Simulation summary

* Ga2Nb3O8 [#186]: r2SCAN (remark: the magnetic order is undecided) largest atomic magnetic moment 0.15 μ_B, volume magnetization μ_0M 0.08 T, abs((N_↑ − N_↓)/(N_↑ + N_↓)) at E_F 100 %
* Ga2(NH2)F5 [#5]: r2SCAN volume 9.8 Å³ per atom
* La2AlIrO6(11-2) surface [#14]: PBEsol E_surf 1.47 J/m2
* ZrPdSb [Pnma], (112) surface: r2SCAN E_vac − E_F 4.37 eV